First-principles data

Calculations on the (100) surface of TiMoAl4 (P2/m) (6.1 Å film) with PET-OMat-S (machine-learned potential) yield a surface energy σ of 1.54 J/m^2.
With PBE+D3(BJ), we obtain for a Br atom occupying a Se lattice site (site 3 of 3) in ordered SnS1.25Se0.75 (P3m1) (16.7% Br doping) a lattice parameter a of 3.733 angstrom, a cell length c of 23.79 angstrom, an average bond length at the dopant site (3 nearest neighbors) of 2.950 angstrom and a ΔV/V (per-atom volumes) of 1.266 %.
Calculations on a neutral missing Ga atom in ordered In0.5Ga0.5S0.5Se0.5 (P-3m1) (vs. pure elements, 32 atoms/cell) with SevenNet-0+D3(BJ) (machine-learned potential) yield a defect formation energy of 1.64 eV.
Calculations on a (100) slab of NbAsP (≈8-Å-thick layer with the outermost As substituted by Si, indices in the ordered crystal's lattice basis) with PBEsol yield a density of electronic states g(E) within roughly 0.2 eV on either side of the Fermi level of 0.452 states/eV per atom.
With PET-OMat-S+D3(BJ) (machine-learned potential), we obtain for a neutral missing Zn atom (site 2 of 3) in ordered Cd0.25Zn0.75S (P3m1) (vs. pure elements, 32 atoms/cell) a defect formation energy of 3.81 eV.
With LDA, we obtain for the (11-20) surface plane of ordered Cd0.2Zn0.8Se (R3m) (6.1 Å thin film) (remark: doubtful: it includes the strain energy of another functional's geometry) a surface energy σ of 0.51 J/m^2.
With HSE06@PBE, we obtain for the (110) surface of rock-salt TlBr (Fm-3m) (4.6 Å film) an ionization energy of 6.28 eV.
With rev-vdW-DF2, we obtain for the (110) surface of Ag (Fm-3m) (7.2 Å film) a computed E_gap of 0.00 eV. Measurements on bulk Ag (Fm-3m) find a band gap of 0 eV (a metal, no gap).
Calculations on a (010) slab of CoNiSi2 (roughly 12 angstroms thick, using the ordered phase's crystallographic axes) with r2SCAN yield a work function φ of 4.18 eV.
With PBE, we obtain for a Ta atom occupying a Zr lattice site (next to 6 N) in Hf3Zr2C2N3 (R3m) (16.7% Ta doping) a density of electronic states g(E) within roughly 0.4 eV on either side of the Fermi level of 0.236 states/eV per atom.
With PBEsol, we obtain for the (101) surface plane of lithium magnesium nitride (P42/mmc) (5.8 Å thin film) an ionization energy of 3.30 eV.
Calculations on the (100) surface plane of FeNi4 (C2/m) (10.8 Å thin film) with optB88-vdW yield a density of electronic states g(E) within roughly 0.2 eV on either side of the Fermi level of 1.337 states/eV per atom, a spin polarization around the Fermi energy of -75.34 % and a maximum local spin moment of 2.841 Bohr magnetons.
With rev-vdW-DF2, we obtain for the (110) surface plane of MnNiAl2 (P4/mmm) (7.8 Å thin film) a magnetic moment per atom of 0.62 Bohr magnetons per atom.
With PBE, we obtain for the (110) surface plane of CoCu2 (Fm-3m) (5.9 Å thin film) a work function φ of 4.60 eV.
Calculations on the (11-20) surface plane of ordered Ta0.5Nb0.5C (P-6m2) (6.1 Å thin film) with RPBE (remark: doubtful: it includes the strain energy of another functional's geometry) yield a surface energy σ of 2.45 J/m^2.
Calculations on gallium selenide (C2/m) with r²SCAN+D3(BJ) yield an electron effective mass m* of 0.30 mₑ. In the lab, GaSe (phase not stated) shows an electron mass of 1.6 m_e (along c, indirect-gap conduction band minimum).
With LAK, we obtain for the (010) surface of marcasite-type FeP2 (Pnnm) (16.8 Å film) (remark: doubtful: it includes the strain energy of another functional's geometry) a surface energy σ of 1.51 J/m^2.
Calculations on ordered Sn0.5Ge0.5Se (P21/m) with rVV10 yield a computed E_gap of 0.63 eV.
With PBEsol, we obtain for Ti3CN2 (Cmmm) a wavenumber of the lowest-lying optical phonon at the Brillouin zone centre (negative if imaginary) of 242.8 cm^-1.
With PBEsol, we obtain for the (100) surface of PdSeS (Pca21) (8.8 Å film) a surface energy σ of 0.61 J/m^2.
Calculations on the (010) surface of TaWGeSi3 (Amm2) (9.2 Å film) with PBEsol yield a mean nearest-neighbor separation of 2.586 angstrom, a slab thickness between the outermost nuclei of 7.460 angstrom and a shortest interatomic distance of 2.481 angstrom.
Calculations on ordered In0.5Ga0.5P0.5Sb0.5 (Cm) with PET-MAD-S 1.6 (machine-learned potential) yield an E_form of -0.23 eV per atom.
With PBE, we obtain for the (100) surface plane of CaMnBi2 (P4/nmm) (4.6 Å thin film) (remark: not the ground state) a work function φ of 3.89 eV.
Calculations on an atomically thin sheet of GaScO3 (P3m1) (4-layer stack) with HSE06 (remark: doubtful: the k-mesh, or the interpolation on it, may be too coarse) yield a work function φ of 4.53 eV.
Calculations on the (11-20) surface of Si3Ge2Sn (P3m1) (6.1 Å film, hydrogen-capped) with RPBE yield an electron affinity (EA) of 3.09 eV.
With PBEsol, we obtain for a (10-10) slab of Ta2NbN3 (roughly 14 angstroms thick, using the ordered phase's crystallographic axes) a lattice parameter a of 2.892 angstrom, a unit cell dimension b of 5.186 angstrom, a mean nearest-neighbor separation of 2.046 angstrom and a vertical distance between the top and bottom atoms of 12.55 angstrom.
With r²SCAN+D4, we obtain for the (100) surface of KAg2AsO4 (I-42m) (11.8 Å film) an electron affinity (EA) of 4.49 eV.
With PET-MAD-S 1.6 (machine-learned potential), we obtain for W3GeSi5 (Cm) a volume per atom of 13.6 Å³/atom.
Calculations on In2AlP3 (P3m1) with PBE0 yield a computed largest gap near EF of 2.587 eV and a computed HOMO-LUMO gap of 2.587 eV.
With PBE, we obtain for Pb3S2Se (P-3m1) a computed HOMO-LUMO gap of 0.104 eV.
With PET-MAD-S 1.6 (machine-learned potential), we obtain for the (110) surface plane of TiSnS4 (Imma) (7.6 Å thin film) a surface energy σ of 0.44 J/m^2.
Calculations on the (11-20) surface plane of ordered Sn0.25Ge0.75 (P3m1) (film thickness: 4.2 Å, termination: H) with r2SCAN yield an ionization energy of 5.52 eV.